compound, space group, method, formation enthalpy [eV/atom]
Ir2PdGe, P4/mmm, r²SCAN, 0.0